Computed values

compound & symmetry & system & theory & remark & result \\
\hline
tetragonal MnPdP & P4/nmm, tetragonal & (100)-oriented surface, slab thickness = 3.6 Å & r²SCAN & doubtful & density of electronic states g(E) within roughly 0.2 eV on either side of the Fermi level 0.417 states/eV per atom \\
orthorhombic TiCoP & Pnma, orthorhombic & - & HSEsol & - & calculated Eg 0.0 eV \\